Calculated properties

tetragonal TaVSn2 (space group I4mm) / PBEsol / Debye temperature (elastic) 272.0 K
orthorhombic LaPdPt4 (space group Cmmm) / PBEsol / Debye temperature (elastic) 282.2 K